formula & symmetry & case & theory & remark & result \\
\hline
Rb$_{2}$AgF$_{5}$ & P4/mmm, tetragonal & ε_[100] = -1%, uniaxial & DFT (r2SCAN) & - & length of lattice vector c 4.365 Å; mass density 4.010 g cm⁻³; mean NN distance 2.269 Å; min. Rb–1NN distance 2.962 Å; maximum first-shell bond length around rubidium 3.039 Å; mean transverse strain ε$_{trans}$ 0.154 % \\
Ru$_{2}$Nb$_{2}$C$_{3}$ & C2/m, monoclinic & (010) in-plane biaxial strain of +2% & DFT-PBEsol & - & density of states within about 0.2 eV of the Fermi energy 0.400 states/eV per atom; elastic strain energy 10.29 meV atom⁻¹; mean in-plane stress (negative in compression) 7.156 GPa \\
cubic tantalum(IV) carbide & - & (001) biaxial strain, ε$_{∥}$ = +1.6%, ε$_{⊥}$ = 0 & DFT (r2SCAN) & - & frequency of the lowest Γ-point optical mode (negative values denote imaginary frequencies) 481.4 cm⁻¹ \\
Ca4CuO5 & I4/m & - & MACE-MPA-0 (machine-learned potential) & - & volume 13.3 Å³ per atom \\
V$_{3}$Ag$_{2}$ & I4/mmm, tetragonal & - & PET-OMat-S (machine-learned potential) & - & G$_{Hill}$ 34.96 GPa; aggregate Young's modulus Y (VRH) 95.69 GPa; c$_{11}$ 199.8 GPa; c$_{12}$ 80.69 GPa; c$_{13}$ 108.5 GPa; c$_{33}$ 123.3 GPa \\
Pb$_{2}$Cd$_{2}$SSe$_{3}$ & Cm, monoclinic & - & GW (G₀W₀@r2SCAN) & - & calculated direct band gap 1.379 eV \\
Cu9In4 & P-43m & - & DFT-PBEsol & - & density of states within about 0.4 eV of the Fermi energy 0.192 states/eV per atom \\
CuAgAl$_{2}$Te$_{4}$ & P1, triclinic & (001) in-plane biaxial strain of +3% & DFT (r2SCAN) & - & elastic strain energy 13.53 meV atom⁻¹; mean in-plane stress (negative in compression) 2.441 GPa \\
PdGe3P4 & I-42m & - & DFT-PBEsol & - & density of states within about 0.2 eV of the Fermi energy 0.066 states/eV per atom \\
VRuCo2 & P4/mmm & - & DFT (r2SCAN) & - & volume 11.5 Å³ per atom \\
ZrPt$_{2}$Ga & P4$_{2}$/mmc, tetragonal & - & MS1 & doubtful: it includes the strain energy of another functional's geometry & ΔE$_{f}$ -0.85 eV atom⁻¹ \\
La$_{2}$Ni$_{2}$O$_{5}$ & C2/c, monoclinic & - & DFT-PBEsol & doubtful & volume 12.1 Å³ per atom \\
EuZnSbF & P4/nmm & - & PBEsol+SOC & - & density of states within about 0.2 eV of the Fermi energy 1.266 states/eV per atom; largest local spin magnetic moment μ$_{spin}$ 6.576 Bohr magnetons; max. abs. orbital moment on a single atom 0.206 Bohr magnetons \\
YZn$_{2}$AlGa & P222$_{1}$, orthorhombic & - & DFT (r2SCAN) & - & mass density 5.823 g cm⁻³; mean NN distance 2.597 Å; lattice parameter along the a axis 5.774 Å; lattice constant b 10.83 Å; length of lattice vector c 5.769 Å \\
YRuPO & P4/nmm, tetragonal & (001) in-plane biaxial strain of -0.5% & DFT (r2SCAN) & - & volume 15.5 Å³ per atom \\
Zr$_{2}$MnRh & Cmmm, orthorhombic & - & DFT (r2SCAN) & - & volume 16.8 Å³ per atom \\
AuPb & P6$_{3}$/mmc, hexagonal & - & hybrid DFT (HSE06) & - & incompressibility 67 GPa \\
In$_{3}$AsS$_{3}$ & Cm, monoclinic & (010) in-plane biaxial strain of -0.75% & DFT-PBEsol & - & elastic strain energy 0.889 meV atom⁻¹; mean in-plane stress (negative in compression) -0.452 GPa \\
MgBe3Se4 & P-43m & -1.5% biaxial strain in the (001) plane & DFT (r2SCAN) & - & average electron effective mass 0.41 mₑ \\
LiSr$_{2}$AgO$_{4}$ & P4/mmm, tetragonal & - & B3PW91 & - & calculated band-gap energy 2.54 eV \\
In$_{4}$PAsSb$_{2}$ & Ama2, orthorhombic & - & r2SCANh & doubtful: it includes the strain energy of another functional's geometry & E − E(I-42m ordering) -0.649 meV atom⁻¹ \\
LaY4 & R-3m & - & PET-OMat-S (machine-learned potential) & - & frequency of the lowest Γ-point optical mode (negative values denote imaginary frequencies) 36.44 cm⁻¹ \\
IrCoSi & P4/nmm, tetragonal & - & DFT-PBEsol & - & volume 12.1 Å³ per atom \\
SrIrRhO$_{6}$ & P-31m, trigonal & - & DFT (r2SCAN) & - & net magnetization 0.14 μB per atom \\
SiSe$_{2}$ (silicon(IV) selenide) & C2, monoclinic & - & hybrid DFT (HSE06) & - & calculated direct band gap 3.283 eV \\
GeH2F2 & C2/m & - & r2SCAN+rVV10 & - & mean NN distance 1.657 Å; lattice parameter along the a axis 6.209 Å; lattice constant b 3.570 Å \\
ScInTe$_{3}$ & Cmc2$_{1}$, orthorhombic & ε_[100] = -3%, uniaxial & MACE-MPA-0+D3(BJ) (machine-learned potential) & - & elastic strain energy 4.119 meV atom⁻¹; σ$_{uniaxial}$ (tensile > 0) -1.366 GPa \\
PdCuSn$_{4}$ & P4/mmm, tetragonal & - & r2SCAN+SOC & - & volume 22.4 Å³ per atom \\
Ba2AuIn7 & P-4m2 & - & PET-OMAD-S (machine-learned potential) & - & ΔE$_{f}$ -0.42 eV atom⁻¹ \\
Cu$_{3}$IrIn$_{8}$ & Pm-3m, cubic & - & r2SCAN+SOC & doubtful & density of states within about 0.4 eV of the Fermi energy 0.404 states/eV per atom \\
GePtS$_{3}$Se & Pm, monoclinic & - & SCAN+rVV10 & - & volume 20.1 Å³ per atom \\
MgPbZn$_{2}$Te$_{4}$ & Amm2, orthorhombic & - & hybrid DFT (HSE06) & - & ΔE$_{f}$ -0.55 eV atom⁻¹ \\